First-principles data

The (100) surface of ThCuAsO (P4/nmm) (7.9 Å film) was studied in r2SCAN+rVV10 (remark: doubtful: it includes the strain energy of another functional's geometry), where its surface energy equals 1.61 J/m2.
B2AsP (Pmc2_1, No. 26) was studied in GFN1-xTB (tight binding), where its energy of mixing from BP and BAs in the P63mc structure equals 10.77 meV/atom.
Within DD-RSH-CAM, FrY2F7 (Cmmm) is found to have a computed widest gap near the Fermi level of 11.99 eV and a computed gap between filled and empty levels of 11.99 eV.
Ba3Sr (P-6m2) was studied in rev-vdW-DF2, where its density of states within about 0.2 eV of the Fermi level equals 1.585 states/eV per atom and its mean Fermi velocity equals 1.873 10⁵ m/s.